Computed values

When CeAl2 (Fd-3m) is calculated with DFT (PBEsol), the rigidity modulus μ of the isotropic aggregate is 49.9 GPa, the isotropic Young's modulus is 123 GPa, the polycrystalline Poisson's ratio ν is 0.236, the c11 is 169 GPa, the c12 is 32.4 GPa and the c13 is 32.4 GPa. In the lab, it shows a Poisson's ratio of 0.168.